{"formula": "Cr3O8", "sg": "P-1", "xc": "r²SCAN+U+rVV10", "single-layer thickness (outermost atoms, center to center) [Å]": 2.22, "stacking period per layer in the parent crystal [Å]": 4.55, "closest interlayer contact distance [Å]": 2.76}
{"formula": "Ga3Fe2 (0001)", "sg": "P-3m1", "case": "terminated by Ga over Fe", "xc": "r2SCAN meta-GGA", "work function φ [eV]": 4.48}
{"formula": "Zn2P2Se6 (10-11)", "sg": "R-3", "case": "terminated by Se over Zn, from the bulk band edges", "xc": "HSE06 hybrid DFT", "E_vac − E_VBM [eV]": 6.01}
{"formula": "V3AsTe3", "sg": "P63/m", "case": "(11-20) surface, ending in Te over Te, VTe and V", "xc": "r2SCAN meta-GGA", "surface formation energy [J/m²]": 0.70}
{"formula": "WC-type TaN", "case": "dilute Ba_Ta defect", "xc": "r2SCAN meta-GGA", "ΔH_sol at saturation [eV]": 8.51, "misfit volume ΔV [Å³ per solute atom]": 12.8}
{"formula": "Ti3ZrPb4O12 (310)", "sg": "I4mm", "case": "terminated by half a layer of O over Pb2Ti2O2, from the bulk band edges", "xc": "HSE06 hybrid DFT", "E_vac − E_VBM [eV]": 6.52}
{"formula": "Nb4FeSi", "sg": "P4/mcc", "case": "(001) surface, ending in half a plane of FeSi over 4 Nb", "xc": "r2SCAN meta-GGA", "surface formation energy [J/m²]": 2.51}
{"formula": "zinc-blende CdTe", "sg": "F-43m", "case": "In on Cd's site next to In on Cd's site", "xc": "r2SCAN meta-GGA", "charge-state transition level (2+/0) referenced to the VBM [eV]": 1.19}
{"formula": "baddeleyite (ZrO2)", "case": "(Cl_O + Sc_Zr) complex", "xc": "PBE0", "remark": "the host may rearrange around Cl_O(+3)", "binding energy Eb for Cl_O³⁺ + Sc_Zr⁻ → (Cl_O–Sc_Zr)²⁺ (isolated defects minus complex) [eV]": 1.37}
{"formula": "BaAgScS3", "sg": "Pnma", "case": "K on Ba's site, in the growth that favours it most", "xc": "r²SCAN with HSE06 band edges", "formation energy for EF in the middle of the band gap [eV]": -0.19}
{"formula": "Ga2S3", "sg": "Imm2", "case": "V_S defect, Wyckoff position 2a at (0, 0, 0.24), chemical potentials most favourable to the defect", "xc": "r²SCAN with HSE06 band edges", "formation energy for EF in the middle of the band gap [eV]": 0.62}
{"formula": "ZrY2CaO6", "sg": "R3", "case": "N_O defect, at (0.01, 0.37, 0.78) on the 9b Wyckoff position", "xc": "r²SCAN with HSE06 band edges", "charge-state transition level (3+/2+) referenced to the VBM [eV]": 1.32, "charge-state transition level (3+/2+) under the CBM [eV]": 4.91, "charge-state transition level (0/−) referenced to the VBM [eV]": 2.33, "charge-state transition level (0/−) under the CBM [eV]": 3.90}